Calculated properties

Compound & Symmetry & System & Functional & Result \\
\hline
trigonal Rh$_{3}$Ag$_{2}$Sb & P$\bar{3}$m1, no. 164 & -1.2% biaxial strain in the (0001) plane & optB86b-vdW & DOS near E$_{F}$ (about ±0.2 eV) 0.874 states/eV per atom \\
theta-TaN & P-6m2 & -1.5% biaxial strain in the (10-10) plane & r2SCAN & DOS near E$_{F}$ (about ±0.2 eV) 0.023 states/eV per atom; elastic strain energy 12.90 meV per atom; average in-plane normal stress (+ tensile, − compressive) -13.21 GPa \\